Calculated properties

Crystal	Space group	Case	Functional	Remark	Result	measured
SnSi2GeO8	P-1	-	MACE-MPA-0 (machine-learned potential)	-	bulk modulus B$_0$ 233 GPa	-
W-Mo compound WMo	Imma	(001) slab, film 17.8 angstroms in thickness	LDA (VWN)	doubtful: it includes the strain energy of another functional's geometry	E$_{surf}$ 3.44 J/m^2	-
tritantalum pentanitride (Ta$_3$N$_5$)	-	film with its surfaces parallel to the (001) planes, around 10 Å in thickness	PBEsol	-	a-axis lattice constant 3.881 Å; cell length b 10.21 Å; nearest-neighbor distance averaged over all atoms 1.950 Å; vertical distance between the top and bottom atoms 9.036 Å	-
(11$\bar{2}$0)-oriented PbSiC$_2$ surface	P3m1	film 3.4 angstroms in thickness	PBE+D3(BJ)	-	EA 4.16 eV	-
indium gallium nitride (InGaN$_2$)	Pmc2$_1$	(010) slab, film 17.5 angstroms in thickness	PW91	-	EA 4.44 eV	-
NaLiBa$_2$Pd$_2$H$_6$	P$\bar{3}$m1	-	PBE	-	direction-averaged hole mass m$_h$ (harmonic mean) 0.570 m_e; G$_H$ 13.16 GPa; E$_{VRH}$ 35.24 GPa; highest zone-center phonon frequency of the computed cell 1450 1/cm; ΔE$_{mix}$ vs. P63/mmc NaBaPdH$_3$ and P63/mmc LiBaPdH$_3$ -0.073 meV atom⁻¹; Poisson's ratio (Voigt–Reuss–Hill average) 0.339	-
WGe2	I4/mmm	(100) surface, 14.9 Å film	r2SCAN	-	WF 4.88 eV	-
(111)-oriented fluorite-type cobalt disilicide surface	Fm$\bar{3}$m	film 6.2 angstroms in thickness	AM05	-	computed bandgap energy 0.00 eV	-
Ca4Al6O13	I-43m	N substituting for O (3-fold site), 3.85% N	PBE0@PBE	doubtful	computed largest spacing between adjacent energy levels near the Fermi level 3.969 eV	-
(11$\bar{2}$0)-oriented Ga$_2$NP surface	P3m1	film 3.5 angstroms in thickness	WC	-	EA 3.19 eV	-
(11$\bar{2}$0)-oriented α-elemental bismuth surface	-	film 11.5 angstroms in thickness	PBE	-	WF 4.23 eV	Bi (rhombohedral, R-3m): work function = 4.4 eV (photoelectric)
gadolinium ruthenium palladium silicide (GdRuPdSi$_2$)	I$\bar{4}$m2	(100) slab, film 8.2 angstroms in thickness	r2SCAN	-	total magnetic moment per atom 1.47 μB/atom	-
Ni-Ag-Al compound NiAgAl$_2$	R$\bar{3}$m	(11$\bar{2}$0) slab, film 4.2 angstroms in thickness	r2SCAN+rVV10	-	WF 4.52 eV	-
indium aluminum nitride (InAlN$_2$)	Cm	substitutional C impurity at the N site (site 2 of 6), on 1 of 18 sublattice sites	r2SCAN	doubtful	computed largest spacing between adjacent energy levels near the Fermi level 0.378 eV	Al0.5In0.5N (alloy, wurtzite, P63mc): optical gap = 2.56 eV (film, sputtered on sapphire, degenerate n-type 10^20-10^21 cm-3, Burstein-Moss shifted)
iron germanide (Fe$_3$Ge)	-	film with its surfaces parallel to the (111) planes, ca. 8 Å thick, outermost iron exchanged for platinum	PBE	-	WF 4.89 eV	-
gallium aluminum antimonide (GaAl$_2$Sb$_3$)	Imm2	(100) slab, film 6.5 angstroms in thickness	revPBE+D3	-	WF 4.61 eV	-